First-principles data

LaRuGe3 (space group I4mm), (101) surface, ending in half a plane of La over Ge | r2SCAN | workfunction 3.19 eV
Ir₅Co₄(010) slab (space group Immm), top layer Co₂Ir, then 3 Ir | r2SCAN | workfunction 4.68 eV
Co₁₂Hf₂P₇(0001) slab (space group P6̄), top layer HfCo₆P₃, then HfCo₆P₄ | r2SCAN | workfunction 4.49 eV
ordered Hf₀.₇₅Ti₀.₂₅N(101̄1) slab (space group R3̄m), top layer N, then N, Hf and Hf | r2SCAN | workfunction 4.39 eV
HfTi2Pd4Sb4 (space group I-42m), (110) surface, ending in HfPd2Sb2 over Pd | r2SCAN | workfunction 4.39 eV
CsCl-type AuY(111) slab, top layer Au, then Y | r2SCAN | workfunction 3.50 eV
HfAs2 (space group Pnma), (001) surface, ending in As over As | r2SCAN | workfunction 5.47 eV
In₄IrNiBa₂(010) slab (space group Amm2), top layer In4IrNiBa2, then In4IrNiBa2 | r2SCAN | workfunction 3.52 eV
Li4TaO5 (space group I4/m), (101) surface, ending in half a plane of Li over O | r2SCAN | workfunction 5.70 eV
Mo₅Ta₃(001) slab (space group Immm), top layer Mo, then Mo | r2SCAN | workfunction 4.51 eV
PtPu(110) slab (space group Cmcm), top layer Pt, then Pu | r2SCAN | workfunction 3.67 eV
Al₇Ag₂CaSr₂(0001) slab (space group R3̄m), top layer Al, then Sr | r2SCAN | workfunction 3.28 eV